Calculated properties

Compound & Space group & Case & Theory & Remark & Result \\
\hline
monoclinic HfO$_{2}$ & - & oxygen–hafnium divacancy, O site in a shell of 3 Hf, mean radius 2.08 Å, charge states +2 and +1 with net moments of 2 μB and 1 μB respectively & HISS & such values missed their lab check & spectral width of the emission at T = 0 K (e⁻ capture, initial q = +2) 0.61 eV \\
GaN & - & complex formed by a Sc-on-Ga substitution and a F-on-N substitution, total magnetic moment 1 μB for q = +1 and 0 μB for q = 0 & r2SCAN meta-GGA & one charge is never the lowest (negative U); it has rearranged away from the named sites; such values missed their lab check & PL band width W(0 K) for hole capture by the 0 state 0.44 eV \\
alpha-Al2O3 & R-3c & interstitial N, net spin 1 μB at charge 0 and 0 μB at charge -1, in a metastable form at charge -1 & DD-r²SCAN & such values missed their lab check & spectral width of the emission at T = 0 K (e⁻ capture, initial q = 0) 0.85 eV; PL band width W(0 K) for hole capture by the -1 state 0.83 eV \\
beta-Si$_{3}$N$_{4}$ & P6$_{3}$/m & complex formed by a N monovacancy and an Al-on-Si substitution, N site in a shell of 3 Si, mean radius 1.73 Å, charge states 0 and -1 with net moments of 0 μB and 1 μB respectively & DD-r²SCAN & such values missed their lab check & spectral width of the emission at T = 0 K (e⁻ capture, initial q = 0) 0.58 eV; PL band width W(0 K) for hole capture by the -1 state 0.56 eV \\